Calculated properties

Crystal; System; Theory; Result
Te2As2Se; Te_Se^0 defect in a sheet, 60-atom cell; PBEsol; E_vac − E_VBM 4.86 eV
CaPtH4; film with its surfaces parallel to the (001) planes, about 10 Å thick (on the ordered crystal's own axes), with Cl for the outermost H; r2SCAN; electronic DOS in a window of about ±0.2 eV centered on the Fermi energy 0.255 states/eV per atom